First-principles data

DFT-r2SCAN run on MgPdInSn (space group P3m1), 119Sn Mössbauer spectroscopy finished: isomer shift against CaSnO3 or SnO2 (Sn) = 1.96 mm/s, quadrupole splitting (Sn) = -0.10 mm/s
DFT-r2SCAN run on Nb6RhSn (space group Pm-3), 119Sn Mössbauer spectroscopy finished: isomer shift against CaSnO3 or SnO2 (Sn) = 1.45 mm/s, quadrupole splitting (Sn) = 0.00 mm/s
DFT-r2SCAN run on Ba2Pd6SnSi (space group C2/m), 119Sn Mössbauer spectroscopy finished: isomer shift against CaSnO3 or SnO2 (Sn) = 1.67 mm/s, quadrupole splitting (Sn) = 1.51 mm/s, field gradient Vzz (Sn) = -18.2 ×10²¹ V/m², field gradient's asymmetry (Sn) = 0.15
DFT-r2SCAN run on Ti3Rh12Sn (space group P4/mmm), 119Sn Mössbauer spectroscopy finished: isomer shift against CaSnO3 or SnO2 (Sn) = 1.49 mm/s, quadrupole splitting (Sn) = -0.25 mm/s, field gradient Vzz (Sn) = 3.06 ×10²¹ V/m², field gradient's asymmetry (Sn) = 0.00
DFT-r2SCAN run on Sc8Ga2Sn (space group C2/m), 119Sn Mössbauer spectroscopy finished: isomer shift against CaSnO3 or SnO2 (Sn) = 1.61 mm/s, quadrupole splitting (Sn) = 0.27 mm/s, field gradient Vzz (Sn) = -3.20 ×10²¹ V/m², field gradient's asymmetry (Sn) = 0.40
DFT-r2SCAN run on Fe2Sn(PO4)3 (space group R-3c), 119Sn Mössbauer spectroscopy finished: isomer shift against CaSnO3 or SnO2 (Sn) = 2.37 mm/s, quadrupole splitting (Sn) = 0.71 mm/s, field gradient Vzz (Sn) = -8.52 ×10²¹ V/m², field gradient's asymmetry (Sn) = 0.00
DFT-r2SCAN run on UCuSn (space group P63/mmc), 119Sn Mössbauer spectroscopy finished: isomer shift against CaSnO3 or SnO2 (Sn) = 1.71 mm/s, quadrupole splitting (Sn) = 0.12 mm/s, field gradient Vzz (Sn) = -1.50 ×10²¹ V/m², field gradient's asymmetry (Sn) = 0.17
DFT-r2SCAN run on Sc2Rh5Sn (space group Pbam), 119Sn Mössbauer spectrum finished: isomer shift against CaSnO3 or SnO2 (Sn) = 1.38 mm/s, quadrupole splitting (Sn) = 0.46 mm/s, field gradient Vzz (Sn) = -5.07 ×10²¹ V/m², field gradient's asymmetry (Sn) = 0.72
DFT-r2SCAN run on Ti4CuSnC2 (space group P-6m2), 119Sn Mössbauer spectrum finished: isomer shift against CaSnO3 or SnO2 (Sn) = 2.03 mm/s, quadrupole splitting (Sn) = 2.40 mm/s, field gradient Vzz (Sn) = -28.9 ×10²¹ V/m², field gradient's asymmetry (Sn) = 0.00
DFT-r2SCAN run on η-AuSn4 (space group Ccce), 119Sn Mössbauer spectroscopy finished: isomer shift against CaSnO3 or SnO2 (Sn) = 2.65 mm/s, quadrupole splitting (Sn) = -0.37 mm/s, field gradient Vzz (Sn) = 4.01 ×10²¹ V/m², field gradient's asymmetry (Sn) = 0.80
DFT-r2SCAN run on BiCuSnS4 (space group Imma), 119Sn Mössbauer spectroscopy finished: isomer shift against CaSnO3 or SnO2 (Sn) = 1.45 mm/s, quadrupole splitting (Sn) = 0.45 mm/s, field gradient Vzz (Sn) = -5.40 ×10²¹ V/m², field gradient's asymmetry (Sn) = 0.30
DFT-r2SCAN run on LaMg2GaSn (space group I4mm), 119Sn Mössbauer spectroscopy finished: isomer shift against CaSnO3 or SnO2 (Sn) = 1.85 mm/s, quadrupole splitting (Sn) = -0.88 mm/s, field gradient Vzz (Sn) = 10.6 ×10²¹ V/m², field gradient's asymmetry (Sn) = 0.00